DFT results

Formula; System; Theory; Remark; Result
amorphous SiO2 with 4.1×10¹⁴ OH/cm²; "reaction O-[C5H10F3Si]* + MoO2Cl2 → O-MoOCl2(O[C5H10F3Si])* at a full inhibitor layer of (dimethylamino)dimethyl(3,3,3-trifluoropropyl)silane (bound by SiMe2(C2H4CF3)(NMe2) + H* → SiC5H10F3* + C2H7N; 2.1 per nm²), 10 Pa gas pressure, 1.45 nm² cell"; transition-state theory on optB88-vdW//r2SCAN+rVV10; "not checked against measurements; an unconfirmed saddle; one patch of a glass that a learned potential made; the slab has a lower form; with estimated vibrations"; log10 of the rate constant from the adsorbed state in s⁻¹ at 400 °C -2.5
Ru (0001), bare; "reaction AlEt3 → AlEt2* + Et* (AlEt3 = triethylaluminium) at a full inhibitor layer of butanethiol (bound by BuSH → C4H9S* + ½ H2; 5.7 per nm²), less one molecule per cell,, 1.57 nm² supercell"; r2SCAN+rVV10; not checked against measurements; final-state energy with products adsorbed, relative to reactants at infinite separation -0.64 eV
amorphous HfO2 with 6.7×10¹⁴ OH/cm²; "reaction O-H* + HfCl4 → O-HfCl3* + HCl at a full inhibitor layer of octylphosphonic acid (bound by OctPO3H2 + OH* → PC8H17O3* + H* + H2O; 5.0 per nm²), 10 Pa gas pressure, 1.19 nm² cell"; transition-state theory on rev-vdW-DF2//r2SCAN+rVV10; "not checked against measurements; a surface atom is drawn up, over an unknown barrier; from a constrained structure, not a true saddle; one patch of a glass that a learned potential made; the reference layer relaxed to a lower form; with estimated vibrations"; log10 of the rate constant from the adsorbed state in s⁻¹ at 250 °C -42.2
W (110), bare; "reaction Hf(NEtMe)4 → C12H31HfN4* + H* (by C-H scission; Hf(NEtMe)4 = tetrakis(ethylmethylamido)hafnium) at a full inhibitor layer of butanethiol (bound by BuSH → C4H9S* + ½ H2; 6.1 per nm²), less one molecule per cell,, 1.48 nm² supercell"; r2SCAN+rVV10; "not checked against measurements; a higher saddle may lie on the way; the reference layer relaxed to a lower form"; "ETS relative to the separated reactants 1.64 eV; reaction barrier from the adsorbed state 2.36 eV; inhibitor-induced shift in transition-state energy (inhibited minus uninhibited surface, each at its best site) 5.05 eV"
bare Cu(111); "reaction Ru(acac)2(CO)2 → Ru(acac)(CO)2* + acac* (Ru(acac)2(CO)2 = bis(acetylacetonato)dicarbonylruthenium) at a full inhibitor layer of butanethiol (bound by BuSH → C4H9S* + ½ H2; 6.1 per nm²), 1.48 nm² cell"; optB88-vdW//r2SCAN+rVV10; "not checked against measurements; a surface atom is drawn up, over an unknown barrier; from a constrained structure, not a true saddle; its electronic state is in doubt"; "ETS relative to the separated reactants 2.00 eV; reaction barrier from the adsorbed state 2.63 eV; inhibitor-induced shift in transition-state energy (inhibited minus uninhibited surface, each at its best site) 3.12 eV"
bare TiN(100); "MoCl5 adsorbed on a full inhibitor layer of methanesulfonic acid (bound by MeSO3H → CH3SO3* + ½ H2; 5.6 per nm²), less one molecule per cell,, 1.78 nm² cell"; transition-state theory on rev-vdW-DF2//r2SCAN+rVV10; "not checked against measurements; each molecule is taken to wait as the bound ion; the adsorbed precursor is ionized, so this holds only at about one per cell; with estimated vibrations"; "Arrhenius desorption activation energy of the intact molecule at 400 °C 0.95 eV; log10 of the rate constant for non-dissociative desorption in s⁻¹ at 250 °C 7.7; log10 of the rate constant for non-dissociative desorption in s⁻¹ at 400 °C 9.7; log10 of the rate constant for non-dissociative desorption in s⁻¹ at 550 °C 11.0"
(110)-oriented Mo with a (2×1) superstructure of O in threefold hollows (one O per two surface Mo atoms); "bis(ethylcyclopentadienyl)ruthenium adsorbed on a full inhibitor layer of aniline (bound by aniline → C6H6N* + ½ H2; 3.9 per nm²), less one molecule per cell,, 10 Pa gas pressure, 1.82 nm² cell"; transition-state theory on rev-vdW-DF2//r2SCAN+rVV10; "not checked against measurements; with estimated vibrations"; log10 of the equilibrium fractional coverage by the intact molecule at 250 °C, ignoring reactions -9.3